DFT results

| crystal | space group | observed | method | result |
|---|---|---|---|---|
| orthorhombic TaNb12Ir3 | #47 | - | r2SCAN meta-GGA | electronic DOS at the Fermi energy 0.71 per eV per atom |
| tetragonal Li2TlPS4 | #121 | - | r2SCAN meta-GGA | first-neighbor distance r(P–S) 2.05 angstrom; first-neighbor distance r(Li–S) 2.55 angstrom; first-neighbor distance r(Tl–S) 3.16 angstrom |
| triclinic SrFeF6 | #2 | - | r²SCAN+U | E_hull 0.0 meV/atom; theoretical density 4.24 g/cm^3 |
| rhombohedral CaAl2Sb2O7 | #155 | - | r2SCAN meta-GGA | O 2p orbital occupancy per atom 5.2; occupied O 2p band centre relative to the VBM -2.68 eV |
| RuTeSe | Fdd2 | - | r2SCAN meta-GGA | atomic volume 21 A^3/atom |
| orthorhombic Sc3Ni | #71 | - | r2SCAN meta-GGA | average QTAIM charge of Ni -2.47 e |
| triclinic C3H7KN8O4 | #2 | - | r²SCAN+rVV10 | average Bader volume of K 19.6 Å3; average Bader volume of C 5.6 Å3; average Bader volume of O 18.6 Å3; average Bader volume of N 12.4 Å3; average Bader volume of H 2.5 Å3 |
| monoclinic YAgS2 | #10 | - | r2SCAN meta-GGA | Ag 4d orbital occupancy per atom 9.8; occupied Ag 4d band centre relative to the VBM -3.08 eV; Y 4d orbital occupancy per atom 1.8; S 3p orbital occupancy per atom 4.9; occupied S 3p band centre relative to the VBM -2.43 eV |
| orthorhombic WRu2Ir | #63 | - | r2SCAN meta-GGA | color coordinate L* 82; CIE a* -1; CIELAB b* (+ yellow, − blue) -1; C*ab 2 |
| cubic ScFe4In | #216 | - | r2SCAN meta-GGA | absorptive part of the interband relative permittivity at 3 eV 14; absorptive part of the interband relative permittivity at 5 eV 6.4 |
| CaMnRuAs2 | I-4m2 | - | r2SCAN meta-GGA | arsenic electric field gradient (Vzz) -7.33 ×10²¹ V/m²; asymmetry parameter of the electric field gradient at As 0.83; absolute value of eQV_zz/h at the arsenic nucleus 55.2 MHz; highest As NQR frequency 30.6 MHz |
| rhombohedral C16H24CoKO10 | #146 | - | r²SCAN+rVV10 | Pugh's ratio B/G 3.21; longitudinal speed of sound 3.28 km/s; transverse acoustic velocity 1.54 km/s; average elastic wave velocity vm 1.73 km/s; TD 240 K; minimum phonon thermal conductivity 0.76 W/mK |
| 8H-SiC | - | SiC (3C, F-43m): Debye temperature = 1200 K (quoted as acoustic-phonon Debye temperature, approximate); SiC (phase not stated): transverse speed of sound = 7640 m/s (ceramic, density 3.1 g/cm3, acoustic microscopy pulse echo); SiC (α, P63mc): longitudinal speed of sound = 12.06 km/s (ceramic, 1% voids, 3.177 g/cm3) | r2SCAN meta-GGA | Pugh's ratio B/G 1.12; longitudinal speed of sound 12.4 km/s; transverse acoustic velocity 7.94 km/s; average elastic wave velocity vm 8.72 km/s; TD 1192 K; minimum phonon thermal conductivity 3.3 W/mK |
| pyrargyrite Ag3SbS3 | - | band gap = 1.77 eV (single crystal, thermal gap from intrinsic conductivity, conductivity vs temperature) | GW (G₀W₀@r²SCAN) | theoretical E_gap 1.7 eV |
| trigonal PbGaTeO6 | #163 | - | r2SCAN meta-GGA | N_6s(EF) of Pb in states/(eV·Pb atom) 0.69; N_6p(EF) of Pb in states/(eV·Pb atom) 0.016; N_4s(EF) of Ga in states/(eV·Ga atom) 0.006; N_4p(EF) of Ga in states/(eV·Ga atom) 0.022; N_5s(EF) of Te in states/(eV·Te atom) 0.010; N_5p(EF) of Te in states/(eV·Te atom) 0.024 |
| tetragonal Co4PtAl5 | #123 | - | r2SCAN meta-GGA | incompressibility 184 GPa |
| monoclinic Sb2O3 | #14 | Sb2O3 (phase not stated): formation enthalpy = -708.8 kJ/mol (298 K) | r2SCAN meta-GGA | enthalpy of formation -1.4 eV/atom |
| monoclinic Pt5Ge | #12 | - | r2SCAN meta-GGA | average QTAIM charge of Pt -0.16 e; average QTAIM charge of Ge 0.82 e |
| Ac2NI2Cl | Ibam | - | r²SCAN+rVV10 | average Bader volume of Ac 25.2 Å3; average Bader volume of N 17.0 Å3; average Bader volume of I 44.8 Å3; average Bader volume of Cl 25.3 Å3 |
| Li2ScInS4 | P2/m | - | r²SCAN shifted to the HSE06 gap | static refractive index n(0) 2.48; clamped-ion dielectric permittivity ε(∞) 6.14; refractive index at 589 nm 2.65; static electronic birefringence 0.126; birefringence at 589 nm 0.180; E_onset (direct absorption, α = 1/μm) 2.88 eV |
| KFeUSe3 | Cmcm | - | r²SCAN+rVV10 | net spin moment 0.2 μB per atom |
| trigonal Ba3Cr2NpO9 | #164 | - | r²SCAN+U | chromium electric field gradient (Vzz) 0.04 ×10²¹ V/m²; asymmetry parameter of the electric field gradient at Cr 0.00; absolute value of eQV_zz/h at the chromium nucleus 0.146 MHz; highest Cr NQR frequency 0.073 MHz |
| cubic MoZn2 | #227 | - | r2SCAN meta-GGA | atomic volume 14 A^3/atom |
| BaCa2LaRh | P4/mmm | - | r2SCAN meta-GGA | absorptive part of the interband relative permittivity at 0.5 eV 39; absorptive part of the interband relative permittivity at 0.75 eV 31; absorptive part of the interband relative permittivity at 1 eV 27; absorptive part of the interband relative permittivity at 1.25 eV 17; absorptive part of the interband relative permittivity at 1.5 eV 17; absorptive part of the interband relative permittivity at 2 eV 13 |